DFT results

r2SCAN with HSE06 band edges predicts that a substitutional Mg impurity at the Al site in ferroelectric barium aluminate (Wyckoff site 2b, x = 1/3, y = 2/3, z = 0.8) has a unpaired electrons (charge +1) of 0.00, a unpaired electrons (charge 0) of 1 and a unpaired electrons (charge -1) of 0.00.

r2SCAN+rVV10 with HSE06 band edges gives a substitutional F impurity at the O site in C₁₀H₁₂CdN₄O₄ (space group P1̄, No. 2) (2i position, fractional coordinates 0.13, 0.29, 0.89) a unpaired electrons (charge +1) of 0.00, a unpaired electrons (charge 0) of 1 and a unpaired electrons (charge -1) of 0.00.

r2SCAN with HSE06 band edges predicts that a substitutional Sb impurity at the Te site in GeO₆SrTe (space group P312, No. 149) (remark: further charges may be stable) has a unpaired electrons (charge 0) of 1 and a unpaired electrons (charge -1) of 0.00.

r2SCAN+rVV10 with HSE06 band edges gives a substitutional F impurity at the S site in δ-germanium disulfide (Wyckoff position 16d at (0, 0.25, 0.01)) a unpaired electrons (charge +1) of 0.00, a unpaired electrons (charge 0) of 1 and a unpaired electrons (charge -1) of 0.00.

r2SCAN+rVV10 with HSE06 band edges gives Cl on S's site in BS2 (space group P21/c) (site 4e at 0.24 0.03 0.27) a unpaired electrons (charge +1) of 0.00, a unpaired electrons (charge 0) of 1 and a unpaired electrons (charge -1) of 0.00.

r2SCAN with HSE06 band edges gives Mg on Ga's site in K2LiGaF6 (space group Fm-3m) (remark: further charges may be stable) a unpaired electrons (charge 0) of 1 and a unpaired electrons (charge -1) of 0.00.

r2SCAN with HSE06 band edges predicts that S on Zn's site in Zn4Se3S (space group P-43m) has a unpaired electrons (charge +2) of 0.00, a unpaired electrons (charge +1) of 1, a unpaired electrons (charge 0) of 0.00, a unpaired electrons (charge -1) of 1 and a unpaired electrons (charge -2) of 0.00.

r2SCAN with HSE06 band edges predicts that Ti on Al's site in AlF3 (space group Cmcm) (site 8d at 0.25 0.25 0) has a unpaired electrons (charge +1) of 0.00, a unpaired electrons (charge 0) of 1 and a unpaired electrons (charge -1) of 2.

r2SCAN with HSE06 band edges gives a substitutional Ge impurity at the As site in boron subarsenide (B₆As) (remark: further charges may be stable) a unpaired electrons (charge 0) of 1 and a unpaired electrons (charge -1) of 0.00.

r2SCAN with HSE06 band edges predicts that a Ga interstitial in ordered Ga₀.₇₅Al₀.₂₅N (space group Cm, No. 8) (remark: further charges may be stable) has a unpaired electrons (charge +3) of 0.00, a unpaired electrons (charge +2) of 1 and a unpaired electrons (charge +1) of 0.00.

r2SCAN with HSE06 band edges predicts that interstitial Si in Al2Si2O7 (space group C2/c) has a unpaired electrons (charge +4) of 0.00, a unpaired electrons (charge +3) of 1, a unpaired electrons (charge +2) of 0.00, a unpaired electrons (charge 0) of 0.00, a unpaired electrons (charge -1) of 1 and a unpaired electrons (charge -2) of 0.00.

r2SCAN with HSE06 band edges predicts that a substitutional K impurity at the Ba site in BaGeO₆Te (space group P312, No. 149) has a unpaired electrons (charge +1) of 0.00, a unpaired electrons (charge 0) of 1 and a unpaired electrons (charge -1) of 0.00.

r2SCAN with HSE06 band edges predicts that the Bi vacancy in Bi₂ClErO₄ (space group P4/mmm, No. 123) (remark: further charges may be stable) has a unpaired electrons (charge +3) of 0.00, a unpaired electrons (charge +2) of 1, a unpaired electrons (charge +1) of 2, a unpaired electrons (charge -2) of 1 and a unpaired electrons (charge -3) of 0.00.

r2SCAN with HSE06 band edges predicts that the S vacancy in copper aluminum disulfide (CuAlS₂) (space group P4̄m2, No. 115) has a unpaired electrons (charge +2) of 0.00, a unpaired electrons (charge 0) of 0.00 and a unpaired electrons (charge -1) of 1.

r2SCAN with HSE06 band edges predicts that Se vacancy in Nb2Pd3Se8 (space group Pbam) (site 4h at 0.07 0.38 0.5) has a unpaired electrons (charge +1) of 1 and a unpaired electrons (charge 0) of 0.00.

r2SCAN+rVV10 with HSE06 band edges predicts that a Se antisite on the Si site in olivine-type Ca₂Se₄Si (remark: further charges may be stable) has a unpaired electrons (charge +2) of 0.00, a unpaired electrons (charge 0) of 0.00, a unpaired electrons (charge -1) of 1 and a unpaired electrons (charge -2) of 0.00.

r2SCAN+rVV10 with HSE06 band edges gives the As vacancy in As₄Cd₂SiSn (space group I4̄, No. 82) a unpaired electrons (charge +1) of 0.00, a unpaired electrons (charge 0) of 1 and a unpaired electrons (charge -1) of 0.00.

r2SCAN with HSE06 band edges gives Ta vacancy in Ba2InTaO6 (space group Fm-3m) (remark: further charges may be stable) a unpaired electrons (charge +3) of 2, a unpaired electrons (charge 0) of 1, a unpaired electrons (charge -1) of 0.00, a unpaired electrons (charge -4) of 1 and a unpaired electrons (charge -5) of 0.00.

r2SCAN+rVV10 with HSE06 band edges gives the P vacancy in palladium phosphide sulfide (PdPS) (space group Pbcn, No. 60) (remark: further charges may be stable) a unpaired electrons (charge 0) of 1.

r2SCAN with HSE06 band edges gives the O vacancy in potassium hexahydroxoplumbate(IV) (K₂Pb(OH)₆) (space group R3̄, No. 148) (remark: further charges may be stable) a unpaired electrons (charge +2) of 0.00, a unpaired electrons (charge +1) of 1 and a unpaired electrons (charge 0) of 0.00.

r2SCAN with HSE06 band edges predicts that a Si interstitial in alpha-silicon nitride (remark: further charges may be stable) has a unpaired electrons (charge +3) of 1, a unpaired electrons (charge +2) of 0.00, a unpaired electrons (charge +1) of 1, a unpaired electrons (charge 0) of 0.00, a unpaired electrons (charge -1) of 1 and a unpaired electrons (charge -2) of 0.00.

r2SCAN with HSE06 band edges gives a substitutional Si impurity at the N site in Ba₄N₄Ti (space group P1̄, No. 2) (2i position, fractional coordinates 0.08, 0.64, 0.14) (remark: further charges may be stable) a unpaired electrons (charge +3) of 0.00, a unpaired electrons (charge +2) of 1, a unpaired electrons (charge +1) of 0.00 and a unpaired electrons (charge -1) of 0.00.

r2SCAN+rVV10 with HSE06 band edges gives H vacancy in C12H18Al2Cl6S2 (space group C2/c) (site 8f at 0.05 0.51 0.22) a unpaired electrons (charge +1) of 0.00, a unpaired electrons (charge 0) of 1 and a unpaired electrons (charge -1) of 0.00.

r2SCAN+rVV10 with HSE06 band edges predicts that a P interstitial in HgNa₄P₂ (space group R3̄m, No. 166) has a unpaired electrons (charge +1) of 0.00, a unpaired electrons (charge 0) of 1 and a unpaired electrons (charge -1) of 0.00.